DFT results

1. parakeldyshite (Na2O7Si2Zr): HSE06 calculated lowest direct bandgap 6.51 eV
2. orthorhombic PbS (lead sulfide) [Pnma]: HSE06 calculated lowest direct bandgap 1.75 eV; vs experimental value: PbS (rocksalt, Fm-3m): smallest direct gap 0.41 eV (300 K)